Relaxed structures from a DFT study of SiH3 adsorbed on Mo(321) precovered with 3.6 N(CH3)2 per nm²

They can include metastable forms and reference structures, such as a clean host or a free molecule. Learned potentials proposed many of the starting structures, and made any amorphous part.

A slab (C8H27Mo66N4Si), relaxed in rev-vdW-DF2 with the first 30 atoms held:
106
Lattice="9.9571 0 0 -1.9914 11.1768 0 0 0 25" pbc="T T F"
Mo 0 0 6
Mo 7.966 1.863 6
Mo 5.974 3.726 6
Mo 3.983 5.588 6
Mo 1.991 7.451 6
Mo 0 9.314 6
Mo 2.987 0.532 6.841
Mo 0.996 2.395 6.841
Mo 8.961 4.258 6.841
Mo 6.97 6.121 6.841
Mo 4.978 7.983 6.841
Mo 2.987 9.846 6.841
Mo 5.974 1.065 7.683
Mo 3.983 2.927 7.683
Mo 1.991 4.79 7.683
Mo 0 6.653 7.683
Mo 7.966 8.516 7.683
Mo 5.974 10.379 7.683
Mo 8.961 1.597 8.525
Mo 6.97 3.46 8.525
Mo 4.978 5.322 8.525
Mo 2.987 7.185 8.525
Mo 0.996 9.048 8.525
Mo -0.996 10.911 8.525
Mo 3.983 0.266 9.366
Mo 1.991 2.129 9.366
Mo 0 3.992 9.366
Mo 7.966 5.854 9.366
Mo 5.974 7.717 9.366
Mo 3.983 9.58 9.366
Mo 6.979 0.797 10.209
Mo 4.988 2.661 10.23
Mo 3.007 4.535 10.208
Mo 1.007 6.396 10.216
Mo -0.975 8.253 10.212
Mo 6.994 10.12 10.218
Mo 0.025 1.312 11.033
Mo 8 3.168 11.064
Mo 6.008 5.046 11.077
Mo 4.015 6.883 11.05
Mo 2.033 8.768 11.061
Mo 0.052 10.636 11.08
Mo 0.992 3.712 11.834
Mo 4.993 0.035 11.924
Mo 2.992 1.903 11.869
Mo -0.983 5.596 11.897
Mo 6.963 7.46 11.886
Mo 5.001 9.289 11.864
Mo 7.963 0.507 12.749
Mo 8.001 9.792 12.727
Mo 5.949 2.389 12.793
Mo 3.983 4.227 12.784
Mo 1.983 6.063 12.751
Mo -0.001 7.96 12.768
Mo 3.003 8.589 13.425
Mo 1.004 1.068 13.531
Mo 8.976 2.985 13.479
Mo 6.982 4.825 13.46
Mo 1.021 10.45 13.469
Mo 5.002 6.651 13.567
Mo 1.985 3.472 14.304
Mo 0.037 5.28 14.282
Mo 8.04 7.165 14.339
Mo 5.978 9.019 14.348
Mo 3.997 10.919 14.303
Mo 3.972 1.606 14.461
Si 8.989 0.145 15.028
H 0.754 0.22 15.154
N 4.997 7.463 15.62
H 3.039 8.383 15.632
H 6.894 9.725 15.791
H 0.508 8.096 15.905
N 5.222 0.718 16.026
H 4.379 4.374 15.974
N -0.687 6.347 16.002
H 6.59 2.341 16.065
N 2.975 2.788 16.056
H 6.772 6.476 16.202
C 3.716 7.758 16.263
H 8.86 0.773 16.394
H 3.171 6.83 16.511
H 1.86 10.341 16.506
H 8.183 4.615 16.588
C 5.833 6.839 16.649
H 1.7 1.213 16.7
C 3.65 3.942 16.674
C 0.084 7.417 16.66
C 6.116 1.629 16.758
H 2.916 4.726 16.951
C 8.792 5.413 17.038
C 2.574 11.013 17.004
C 2.1 2.167 17.066
H 5.342 5.961 17.111
H 3.862 8.343 17.192
H 6.91 1.058 17.274
H 1.243 2.826 17.307
H 0.912 6.989 17.258
H -0.562 8 17.346
H 5.555 2.19 17.526
H 6.077 7.564 17.451
H 3.328 10.404 17.538
H 4.167 3.643 17.606
H -0.306 4.946 17.557
H 4.023 0.426 17.763
H 8.188 5.937 17.804
H 2.657 1.996 18.006

A slab (C8H27Mo66N4Si), relaxed in rev-vdW-DF2 with the first 30 atoms held:
106
Lattice="9.9571 0 0 -1.9914 11.1768 0 0 0 25" pbc="T T F"
Mo 0 0 6
Mo 7.966 1.863 6
Mo 5.974 3.726 6
Mo 3.983 5.588 6
Mo 1.991 7.451 6
Mo 0 9.314 6
Mo 2.987 0.532 6.841
Mo 0.996 2.395 6.841
Mo 8.961 4.258 6.841
Mo 6.97 6.121 6.841
Mo 4.978 7.983 6.841
Mo 2.987 9.846 6.841
Mo 5.974 1.065 7.683
Mo 3.983 2.927 7.683
Mo 1.991 4.79 7.683
Mo 0 6.653 7.683
Mo 7.966 8.516 7.683
Mo 5.974 10.379 7.683
Mo 8.961 1.597 8.525
Mo 6.97 3.46 8.525
Mo 4.978 5.322 8.525
Mo 2.987 7.185 8.525
Mo 0.996 9.048 8.525
Mo -0.996 10.911 8.525
Mo 3.983 0.266 9.366
Mo 1.991 2.129 9.366
Mo 0 3.992 9.366
Mo 7.966 5.854 9.366
Mo 5.974 7.717 9.366
Mo 3.983 9.58 9.366
Mo 6.986 0.799 10.191
Mo 4.996 2.657 10.229
Mo 2.994 4.527 10.229
Mo 1.012 6.398 10.208
Mo -0.981 8.259 10.22
Mo 6.992 10.115 10.207
Mo 8 3.17 11.047
Mo 0.051 1.324 11.083
Mo 6.002 5.037 11.054
Mo 4.01 6.91 11.078
Mo 2.025 8.747 11.059
Mo 0.043 10.631 11.065
Mo 8.961 5.582 11.833
Mo 2.99 1.889 11.92
Mo 0.997 3.761 11.886
Mo 6.987 7.456 11.893
Mo 4.977 9.32 11.881
Mo 3.021 11.142 11.877
Mo 7.995 0.501 12.709
Mo 5.951 2.357 12.712
Mo 3.961 4.245 12.791
Mo 1.991 6.086 12.789
Mo -0.004 7.923 12.754
Mo 7.969 9.806 12.771
Mo 6.966 4.846 13.44
Mo 0.997 10.442 13.438
Mo 1.021 1.151 13.492
Mo 8.916 2.951 13.543
Mo 4.988 6.701 13.459
Mo 3.005 8.515 13.589
Mo 3.996 1.59 14.292
Mo -0.001 5.327 14.314
Mo 7.992 7.138 14.284
Mo 6.077 9.033 14.34
Mo 3.959 10.885 14.322
Mo 1.993 3.473 14.47
Si 8.003 1.057 15.141
H 8.012 2.749 15.224
N 2.982 9.356 15.632
H 0.994 10.213 15.638
H 6.37 0.961 15.714
H 4.798 4.216 15.86
N 3.365 2.655 16.004
H 2.413 6.208 16
N 7.269 8.178 16.014
H -1.402 9.863 15.974
N 1.005 4.626 16.061
H 4.799 8.457 16.235
C 1.692 9.617 16.273
H 8.712 0.765 16.443
H 1.179 8.673 16.532
C 4.391 3.526 16.612
H 6.088 6.491 16.553
H 1.97 1.191 16.664
H -0.232 3.011 16.679
C 1.723 5.733 16.713
C 3.834 8.766 16.667
C 8.11 9.171 16.704
H 5.221 2.917 17.019
C 6.746 7.237 17.023
C 2.775 1.825 17.066
C 0.158 3.959 17.066
H 1.013 6.498 17.085
H 3.379 7.862 17.118
H 1.821 10.217 17.196
H -0.702 4.599 17.346
H -1.032 8.667 17.26
H 3.962 4.111 17.447
H 7.512 9.753 17.431
H 3.546 1.177 17.524
H 7.58 6.705 17.519
H 4.031 9.496 17.477
H 2.296 5.367 17.587
H 6.178 7.77 17.81
H 2.358 2.457 17.87
H 0.736 3.762 17.988

A slab (C8H27Mo66N4Si), relaxed in rev-vdW-DF2 with the first 30 atoms held:
106
Lattice="9.9571 0 0 -1.9914 11.1768 0 0 0 25" pbc="T T F"
Mo 0 0 6
Mo 7.966 1.863 6
Mo 5.974 3.726 6
Mo 3.983 5.588 6
Mo 1.991 7.451 6
Mo 0 9.314 6
Mo 2.987 0.532 6.841
Mo 0.996 2.395 6.841
Mo 8.961 4.258 6.841
Mo 6.97 6.121 6.841
Mo 4.978 7.983 6.841
Mo 2.987 9.846 6.841
Mo 5.974 1.065 7.683
Mo 3.983 2.927 7.683
Mo 1.991 4.79 7.683
Mo 0 6.653 7.683
Mo 7.966 8.516 7.683
Mo 5.974 10.379 7.683
Mo 8.961 1.597 8.525
Mo 6.97 3.46 8.525
Mo 4.978 5.322 8.525
Mo 2.987 7.185 8.525
Mo 0.996 9.048 8.525
Mo -0.996 10.911 8.525
Mo 3.983 0.266 9.366
Mo 1.991 2.129 9.366
Mo 0 3.992 9.366
Mo 7.966 5.854 9.366
Mo 5.974 7.717 9.366
Mo 3.983 9.58 9.366
Mo 6.971 0.802 10.186
Mo 4.987 2.669 10.233
Mo 3.006 4.545 10.202
Mo 1.008 6.41 10.214
Mo -0.984 8.261 10.241
Mo 6.991 10.123 10.223
Mo 7.989 3.166 11.049
Mo 0.03 1.319 11.066
Mo 6.025 5.043 11.07
Mo 4.021 6.901 11.059
Mo 2.025 8.771 11.057
Mo 0.039 10.634 11.076
Mo 3.015 1.904 11.849
Mo 1.004 3.733 11.81
Mo 4.983 9.315 11.846
Mo 4.976 0.041 11.893
Mo -0.979 5.594 11.926
Mo 6.981 7.482 11.887
Mo 7.904 0.48 12.716
Mo 1.993 6.079 12.748
Mo 5.942 2.372 12.784
Mo 3.978 4.218 12.776
Mo -0.01 7.959 12.793
Mo 7.978 9.786 12.855
Mo 4.991 6.704 13.443
Mo 2.998 8.582 13.433
Mo 1.07 1.101 13.462
Mo 6.963 4.873 13.477
Mo 1.026 10.442 13.464
Mo 8.973 2.987 13.556
Mo 2.008 3.465 14.286
Mo 0.042 5.277 14.28
Mo 5.952 9.001 14.356
Mo 4.006 10.892 14.356
Mo 3.988 1.598 14.47
Mo 7.939 7.127 14.484
Si 8.992 0.786 14.944
H 8.578 2.485 15.277
H 4.822 9.782 15.645
H 4.576 4.352 15.935
H 0.793 7.88 15.867
N 3.062 2.87 16.034
N -0.62 6.302 16.011
N 5.12 0.627 16.064
N 6.799 8.043 16.087
H 5.297 6.544 16.192
H 6.455 2.266 16.265
H 8.921 0.52 16.42
H 1.746 10.217 16.371
H -1.675 9.508 16.492
C 3.8 4.001 16.63
C 0.408 7.172 16.615
H 1.709 1.362 16.671
H 7.98 4.795 16.652
H 3.122 4.85 16.849
C 5.986 1.487 16.884
C 5.833 7.239 16.856
C 2.435 10.851 16.95
H 1.257 6.566 16.988
C 7.498 8.942 17.017
C 2.185 2.274 17.057
C 8.789 5.42 17.056
H 5.089 7.896 17.345
H 6.786 0.886 17.356
H 1.384 2.979 17.356
H -0.381 4.749 17.454
H -0.002 7.736 17.473
H 6.791 9.66 17.472
H 3.169 10.192 17.452
H 4.272 3.701 17.584
H 6.341 6.648 17.64
H 3.852 0.206 17.728
H 5.406 1.967 17.691
H 7.96 8.362 17.837
H 8.401 6.014 17.905
H 2.764 2.031 17.968

A slab (C8H27Mo66N4Si), relaxed in rev-vdW-DF2 with the first 30 atoms held:
106
Lattice="9.9571 0 0 -1.9914 11.1768 0 0 0 25" pbc="T T F"
Mo 0 0 6
Mo 7.966 1.863 6
Mo 5.974 3.726 6
Mo 3.983 5.588 6
Mo 1.991 7.451 6
Mo 0 9.314 6
Mo 2.987 0.532 6.841
Mo 0.996 2.395 6.841
Mo 8.961 4.258 6.841
Mo 6.97 6.121 6.841
Mo 4.978 7.983 6.841
Mo 2.987 9.846 6.841
Mo 5.974 1.065 7.683
Mo 3.983 2.927 7.683
Mo 1.991 4.79 7.683
Mo 0 6.653 7.683
Mo 7.966 8.516 7.683
Mo 5.974 10.379 7.683
Mo 8.961 1.597 8.525
Mo 6.97 3.46 8.525
Mo 4.978 5.322 8.525
Mo 2.987 7.185 8.525
Mo 0.996 9.048 8.525
Mo -0.996 10.911 8.525
Mo 3.983 0.266 9.366
Mo 1.991 2.129 9.366
Mo 0 3.992 9.366
Mo 7.966 5.854 9.366
Mo 5.974 7.717 9.366
Mo 3.983 9.58 9.366
Mo 6.987 0.8 10.194
Mo 4.993 2.656 10.227
Mo 2.997 4.529 10.223
Mo 1.019 6.391 10.209
Mo -0.983 8.268 10.226
Mo 6.992 10.116 10.216
Mo 8.004 3.178 11.05
Mo 6.008 5.035 11.047
Mo 0.044 1.303 11.055
Mo 4.015 6.908 11.083
Mo 2.031 8.742 11.061
Mo 0.042 10.64 11.072
Mo -0.986 5.596 11.806
Mo 3.01 1.885 11.911
Mo 0.997 3.727 11.895
Mo 6.989 7.452 11.893
Mo 4.996 9.33 11.903
Mo 3.019 11.151 11.892
Mo 7.954 0.535 12.719
Mo 5.983 2.369 12.759
Mo 3.965 4.244 12.79
Mo 2.001 6.07 12.791
Mo 0.017 7.916 12.754
Mo 7.977 9.796 12.808
Mo 6.973 4.838 13.435
Mo 4.971 6.675 13.447
Mo 1.004 10.413 13.422
Mo 8.973 3.017 13.473
Mo 0.989 1.115 13.568
Mo 3.043 8.509 13.586
Mo 4.008 1.576 14.281
Mo 0.009 5.284 14.312
Mo 7.988 7.082 14.261
Mo 3.856 10.896 14.292
Mo 6.182 9.119 14.408
Mo 2.012 3.469 14.489
Si 8.843 0.515 15.028
H 0.553 0.645 15.332
N 2.974 9.388 15.64
H 0.93 10.112 15.601
H 4.82 4.259 15.783
H 6.554 10.262 15.801
N 3.422 2.674 16.001
N 7.24 7.926 16.043
N 1.002 4.605 16.072
H 2.432 6.163 16.09
H -1.168 9.357 16.234
H 8.476 1.217 16.32
H 4.862 8.702 16.311
C 1.653 9.566 16.252
H 5.744 6.449 16.367
H 1.197 8.593 16.505
H -0.373 3.054 16.552
C 4.465 3.562 16.554
C 3.838 8.849 16.693
H 2.093 1.195 16.757
C 1.73 5.669 16.777
H 5.33 2.966 16.906
C 6.522 6.991 16.925
C 8.206 8.674 16.864
C 0.119 3.913 17.026
C 2.897 1.856 17.106
H 3.479 7.873 17.07
H 1.028 6.428 17.176
H 1.719 10.176 17.176
H 4.074 4.135 17.416
H -0.666 4.599 17.399
H 7.222 6.247 17.353
H -1.058 7.976 17.375
H 3.707 1.241 17.545
H 2.289 5.256 17.639
H 7.685 9.266 17.642
H 3.896 9.549 17.552
H 6.05 7.529 17.771
H 2.504 2.498 17.916
H 0.691 3.554 17.902
